Calculated properties

Within r²SCAN+rVV10//PBE0-D3(BJ), the gas-phase reaction HfF4 → HfF3 + F (remark: not checked against measurements) is found to have a reaction enthalpy at 298 K of 664.5 kJ/mol.
the gas-phase abstraction TaH3Cp2 + H → TaH2Cp2 + H2 was studied in PW6B95-D3(BJ)//ωB97X-D3(BJ) (remark: the same calculation in ωB97M-V missed its lab check on transition metals' reaction enthalpies; strong spin-orbit coupling is left out), where its reaction enthalpy at 298 K equals -167.9 kJ/mol.
Within r²SCAN-D4//PBE0-D3(BJ), the gas-phase reaction WHBr3 → WBr2 + HBr (remark: not checked against measurements; a ground state's spin is unsure) is found to have a reaction enthalpy at 298 K of 290.5 kJ/mol.
Within r²SCAN-D4//ωB97X-D3(BJ), the gas-phase ligand exchange SiH2Cl2 + AlCl3 → SiHCl3 + AlHCl2 (remark: not checked against measurements) is found to have a reaction enthalpy at 298 K of 52.9 kJ/mol.
Within r²SCAN-D4//ωB97X-D3(BJ), the oxidative addition reaction MoI4 + SiH4 → MoH(SiH3)I4 in the gas phase (remark: the same calculation in ωB97M-V missed its lab check on transition metals' reaction enthalpies; a species has a lower, rearranged form) is found to have a reaction enthalpy at 298 K of 139.8 kJ/mol.
the gas-phase reaction AlH2(MeCp) → AlH2 + MeCp was studied in optB88-vdW//PBE0-D3(BJ) (remark: not checked against measurements), where its reaction enthalpy at 298 K equals 304.8 kJ/mol.
the gas-phase reaction GaMe2(O2CH) → GaHMe2 + CO2 was studied in ωB97M(2)//PBE0-D3(BJ) (remark: not checked against measurements), where its reaction enthalpy at 298 K equals 111.9 kJ/mol.
Within PBE0-D3(BJ), the gas-phase reaction W(NtBu)2(OiPr)2 → W(NtBu)2H(OiPr) + Me2CO (remark: not checked against measurements) is found to have a reaction enthalpy at 298 K of 149.8 kJ/mol and a reaction entropy at 298 K and 1 bar of 197 J/(mol K).
the gas-phase oxidative addition Rh(Me-amd)(CO) + Si2H6 → Rh(Me-amd)(SiH3)2(CO) (Me-amd: N,N'-dimethylacetamidinate) was studied in ωB97M-V//ωB97X-D3(BJ) (remark: this method missed its lab check on transition metals' reaction enthalpies; the bond is only partly broken in the product), where its reaction enthalpy at 298 K equals -206.6 kJ/mol, its Gibbs energy of reaction at 100 °C and 1 bar equals -139.2 kJ/mol, its Gibbs energy of reaction at 200 °C and 1 bar equals -120.9 kJ/mol, its Gibbs energy of reaction at 300 °C and 1 bar equals -102.7 kJ/mol and its Gibbs energy of reaction at 400 °C and 1 bar equals -84.7 kJ/mol.
the gas-phase reaction cyclo[C(CHCH3)CHCHCHCH] → cyclo[C(CCH2)CHCHCHCH] + H2 was studied in r²SCAN-D4//PBE0-D3(BJ) (remark: not checked against measurements), where its reaction enthalpy at 298 K equals 169.4 kJ/mol.
the gas-phase reaction TiCp(OMe)3 + NH3 → TiCp(NH2)(OMe)2 + MeOH was studied in PBE0-D3(BJ) (remark: not checked against measurements), where its reaction enthalpy at 298 K equals 62.0 kJ/mol and its reaction entropy at 298 K and 1 bar equals 13 J/(mol K).
Within ωB97M-V//PBE0-D3(BJ), the gas-phase reaction SiHMe3 + NH3 → SiMe3(NH2) + H2 is found to have a reaction enthalpy at 298 K of -45.7 kJ/mol, a Gibbs energy of reaction at 298 K and 1 bar of -40 kJ/mol, a Gibbs energy of reaction at 500 K and 1 bar of -38 kJ/mol and a Gibbs energy of reaction at 700 K and 1 bar of -37 kJ/mol.